DFT results

Calculations on the etch step (*N)2TiF2 + HF(g) → (*N)TiF3 + *NH (HF breaking the Ti-N back bond; once the site has reacted with 1 HF; Ti in place of the reacting Si atom; the site also has a dative bond to *NH2) on β-Si3N4(0001) with 6.0 NH2 and 6.0 NH per nm² (1.50 nm² cell) with HSE06-D3(BJ)//r2SCAN+rVV10 yield a calculated band gap of the thin slab before the reaction step, including surface states of 3.66 eV, a highest occupied orbital energy of the initial slab on the absolute vacuum scale of -5.26 eV and a vacuum-aligned LUMO level of the starting slab of -1.59 eV.
Calculations on the etch step (*Si)SiH2(OH) + H2O(g) → *SiH + SiH2(OH)2(g) (H2O breaking the last Si-Si back bond) on H-terminated Si(111) (one H per surface Si atom) (1.15 nm² supercell) with HSE06-D3(BJ)//r2SCAN+rVV10 (remark: its k-points omit Γ, so the gap may be too wide) yield a calculated band gap of the thin slab before the reaction step, including surface states of 1.85 eV, a highest occupied orbital energy of the initial slab on the absolute vacuum scale of -5.49 eV, a vacuum-aligned LUMO level of the starting slab of -3.64 eV, a calculated thin-slab energy gap at the reaction saddle point, taking surface states into account of 1.84 eV, a calculated gap between the highest occupied and lowest unoccupied levels of the thin slab, surface states included, after the step and loss of any gaseous product of 1.85 eV and an E_HOMO − E_vac of the slab (after the step, any gaseous product desorbed) of -5.27 eV.
Calculations on the etch step (*O)SiF3 + HF(g) → *OH + SiF4(g) (HF breaking the last Si-O back bond; once the site has reacted with 1 HF) on α-quartz SiO2(0001) with 9.7 F per nm² (1.44 nm² cell) with r2SCAN+rVV10 (remark: one edge is a state of the slab's back) yield a calculated band gap of the thin slab before the reaction step, including surface states of 6.56 eV, a calculated thin-slab energy gap at the reaction saddle point, taking surface states into account of 6.53 eV and a calculated gap between the highest occupied and lowest unoccupied levels of the thin slab, surface states included, after the step and loss of any gaseous product of 6.25 eV.
With r2SCAN+rVV10, we obtain for the etch step (*Si)SiH3 + *Ge-H → *Si + *Ge + SiH4(g) (SiH4 leaving, with a neighbour's H; once the site has reacted with 2 H2) on (2×1) Si₀.₅Ge₀.₅(100) with one hydrogen atom chemisorbed on each atom of the surface dimers (Si–H = 1.48/1.48/1.49 Å and Si–Si = 2.35 Å at the reacting Si before scission of its 2.35 Å bond, 1.22 nm² supercell) (remark: its k-points omit Γ, so the gap may be too wide; one random arrangement of the alloy) a calculated band gap of the thin slab before the reaction step, including surface states of 1.80 eV and a calculated thin-slab energy gap at the reaction saddle point, taking surface states into account of 0.57 eV.